Within DFT (PBEsol), trigonal Ti<sub>3</sub>C [P-3m1] is found to have a crystallographic density D<sub>x</sub> of 4.69 g/cm^3, a formation energy with respect to competing phases of 59 meV atom⁻¹ and a D(E<sub>F</sub>) of 0.73 per eV per atom. Cu2Ti3O7 [P-1] was studied in DFT (r2SCAN), where its atomic volume equals 12.3 Å^3/atom. Within DFT (r2SCAN), tetragonal Pt<sub>5</sub>ZrSi(111) surface [P4/mmm] is found to have a vacuum work function of 4.94 eV. Within DFT (r2SCAN), tetragonal Pd<sub>2</sub>Y<sub>3</sub> [P4/mbm] (without spin polarization) is found to have a crystallographic density D<sub>x</sub> of 6.61 g/cm^3, an atomization energy per atom of 4.83 eV/atom and a D(E<sub>F</sub>) of 0.678 per eV per atom. BaCaSn [P4/nmm] was studied in DFT (r2SCAN), where its crystallographic density D<sub>x</sub> equals 4.20 g/cm^3 and its atomization energy per atom equals 3.28 eV/atom. monoclinic Pt<sub>2</sub>Ir<sub>2</sub>RhNi [P2/m] was studied in DFT (LDA), where its shear modulus equals 135 GPa and its Young's modulus E equals 357 GPa. Within DFT (r2SCAN), orthorhombic ThY<sub>2</sub>SiON<sub>4</sub>(113) surface [Fmm2] (remark: may be polar) is found to have an E<sub>surf</sub> of 1.73 J/m². monoclinic Mo<sub>5</sub>TaK<sub>2</sub>Te<sub>6</sub> [Pm] was studied in DFT (r2SCAN), where its compression modulus equals 29 GPa.